First-principles data

formula, symmetry, case, functional, energy relative to the unstrained structure [meV atom⁻¹], "σ (uniaxial, tension positive) [GPa]"
orthorhombic MgHg4STe4, "Imm2, no. 44", "-3% [001] uniaxial strain, lateral dimensions fixed", PBEsol, 4.489, -1.515